| Compound | System | Theory | Remark | Mean length of the stretching bonds [Å] |
|---|---|---|---|---|
| bare Ru(0001) surface | band of the C-H stretch of CH2 bonded to three Ru (the lower in wavenumber of 2 such; one mode per cell) at the reacting site after the step Me* → CH2* + H* (earlier: Me is adsorbed alone), in-plane cell area of 1.0 nm² | rev-vdW-DF2 | the product may have lower forms | 1.215 |
| aminated m-HfO₂(001) carrying 3.8 μ2-NH₂ and 3.8 μ2-OH per nm² | band of the Hf-N stretch of NH bonded to three Hf (mixed with the antisymmetric Hf-O stretch of O bonded to three Hf; skeletal bend at Hf bonded to N and five O; the lower in wavenumber of 2 such; one mode per cell) at the reacting site after the step N-H* + HfCl4 → N-HfCl3* + HCl, in-plane cell area of 1.1 nm² | rev-vdW-DF2 | the product may have lower forms | 2.075 |
| hydroxylated α-cristobalite SiO₂(101) (single silanols, 4.9 OH/nm²) | band of the antisymmetric O-C stretch of CH bonded to two O (one mode per cell) at the reacting site after the step O-HfCl3* + HCOOH → O-HfCl2(O2CH)* + HCl (earlier: HfCl4 binds at O-H and loses Cl as HCl), in-plane cell area of 1.6 nm² | rev-vdW-DF2 | the product may have lower forms | 1.263 |
| GaAs(110) (bare) | band of the Ga-N stretch of N bonded to two C and Ga (mixed with the motion of the slab's own bonds; skeletal bend at N bonded to two C and Ga; the lower in wavenumber of 2 such; one mode per cell) at the reacting site after the step SiMe3(NMe2) → SiMe3* + NMe2*, in-plane cell area of 1.4 nm² | rev-vdW-DF2 | the product may have lower forms | 1.887 |